Computed values

Crystal  Space group  System  Theory  Remark  Substitution energy [eV]
cubic ordered YSe$_{0.75}$S$_{0.25}$  Pm$\bar{3}$m  Ti incorporated on the Y sublattice (TiY) (next to 6 Se), 1 out of 16  optB88-vdW  doubtful: it includes the strain energy of another functional's geometry  2.10
niobium trisulphide-I  -  Zr incorporated on the Nb sublattice (ZrNb) (site 1 of 2), 1 out of 8  PET-MAD-S 1.6+D3(BJ) (machine-learned potential)  -  -1.73
rhombohedral MgY$_2$HfO$_6$  R3  Se incorporated on the O sublattice (SeO) (site 1 of 2), 1 out of 24  MACE-MPA-0 (machine-learned potential)  -  5.33
alpha-Y$_2$NCl$_3$  -  Br incorporated on the Cl sublattice (BrCl) (3-fold site), 1 out of 12  MACE-MPA-0 (machine-learned potential)  -  0.53
NaCuCdS2  P3m1  Al substituting for Cd, 1 in 9  GGA-PBEsol  doubtful  -0.03
rhombohedral BaBiO3  R-3  Ta substituting for Ba, 1 in 8  GAM  doubtful: it includes the strain energy of another functional's geometry  -1.41
SrCa3Cu4  P3m1  Ag substituting for Cu (site 2 of 4), 1 in 16  MACE-MPA-0 (machine-learned potential)  -  -0.05
monoclinic ordered K$_{0.5}$Na$_{0.5}$TlBr$_2$  P2/m  In incorporated on the Tl sublattice (InTl) (site 1 of 2), 1 out of 8  PET-OMat-S (machine-learned potential)  -  0.44
trigonal Na$_2$BaMgP$_2$O$_8$  P$\bar{3}$  S incorporated on the O sublattice (SO) (5-fold site), 1 out of 24  SevenNet-l3i5+D3(BJ) (machine-learned potential)  -  3.00
CaPd2PAs  I4mm  Sn substituting for As, 1 in 9  r2SCAN+SOC  doubtful: it includes the strain energy of another functional's geometry  0.56
rhombohedral Ti$_3$Ni$_4$  R$\bar{3}$  Pb incorporated on the Ti sublattice (PbTi), 1 out of 12  DFT-LDA  doubtful: it includes the strain energy of another functional's geometry  1.05
tetragonal disodium tetraselenide (NaSe$_2$)  I$\bar{4}$2d  Te incorporated on the Se sublattice (TeSe) (4-fold site), 1 out of 32  r²SCAN  -  0.30
rhombohedral Cd$_2$HfSnO$_6$  R3  Al incorporated on the Sn sublattice (AlSn), 1 out of 4  optPBE-vdW  doubtful: it includes the strain energy of another functional's geometry  -1.48
monoclinic Ge$_2$Si$_5$C  Cm  Sn incorporated on the Si sublattice (SnSi) (site 4 of 5), 1 out of 30  DFT-LDA  doubtful: it includes the strain energy of another functional's geometry  0.26
HfCuAl2  P4/mmm  V substituting for Hf, 1 in 8  r2SCAN+D3(BJ)  -  0.79
hexagonal Y$_2$RhSi$_3$  P6$_3$/mmc  Hf incorporated on the Y sublattice (HfY) (next to 12 Si), 1 out of 8  GGA-PBEsol  -  0.88
monoclinic ordered Hg$_{0.4}$Zn$_{0.6}$Se$_{0.2}$Te$_{0.8}$  Cm  I incorporated on the Te sublattice (ITe) (site 3 of 4), 1 out of 12  r²SCAN  -  0.83
gamma-CuMoO4  P-1  Cr substituting for Cu (site 2 of 3), 1 in 6  GGA-PBEsol  doubtful: the cell isn't fully relaxed  -3.53
Si  Ia-3  Ti substituting for Si, 1 in 64  GGA-PBEsol  -  0.54
tetragonal LiLa$_2$CuO$_2$S$_2$  P$\bar{4}$m2  Cd incorporated on the Cu sublattice (CdCu), 1 out of 4  PBEsol+D3(BJ)  doubtful: it includes the strain energy of another functional's geometry  1.64
orthorhombic In$_2$GaAl$_3$Sb$_6$  Pmm2  Sn incorporated on the Al sublattice (SnAl) (site 1 of 2), 1 out of 6  GGA-PBEsol  doubtful  0.72
Mg3Zn5S5Se3  Pm  Cl substituting for Se (site 3 of 3), 1 in 6  DFT-LDA  doubtful: it includes the strain energy of another functional's geometry  0.91
Heusler GdPd$_2$In  -  Hf incorporated on the Gd sublattice (HfGd), 1 out of 8  GGA-PBEsol  -  0.17
tetragonal Hf$_2$Ge  I4/mcm  W incorporated on the Ge sublattice (WGe), 1 out of 8  GGA-PBEsol  -  3.48